Q: What does PBEsol give for CsHClF (Ima2) (-1.5% biaxial strain in the (010) plane, other dimensions held)?
A: The low-frequency dielectric constant is 6.1.

Task: estimate the r²SCAN result for tetragonal Al3As2Sb (I-4m2) (+2% biaxial strain in the (001) plane).
Answer: low-frequency dielectric constant 11.1